Computed values

(001)-oriented body-centered cubic Ta surface, 16.4 Å thick film | SevenNet-0 (machine-learned potential) | surface energy 2.67 J/m² [expt.: Ta (bcc, Im-3m): mean surface energy 2.9 J/m² (value for 0 K)]
(111)-oriented SrH2 surface [Fm-3m], 16.9 Å thick film | GGA-PBE | surface energy 0.30 J/m²
(010)-oriented TaWSi4 surface [Cmmm], 4.0 Å thick film | GGA-PBE | surface energy 2.26 J/m²
(110)-oriented chalcopyrite ZnSnAs2 surface, 6.2 Å thick film | rSCAN (remark: doubtful: it includes the strain energy of another functional's geometry) | surface energy 0.70 J/m²